According to PBEsol (partly with r²SCAN force constants), β-silicon nitride [P6$_3$/m, no. 176] has a highest phonon frequency of 33.4 THz, a direction-averaged slow transverse sound speed of 5.78 km/s, a direction-averaged fast transverse sound speed of 6.66 km/s and a direction-averaged longitudinal sound speed of 11.1 km/s.